Computed values

BiAsS3 [Pnma] by DFT-PBEsol (remark: doubtful) -> hole mass (harmonic mean over directions) 0.424 m_e
SnSi₃Se₈ [C2] by BEEF-vdW (remark: doubtful) -> hole mass (harmonic mean over directions) 0.691 m_e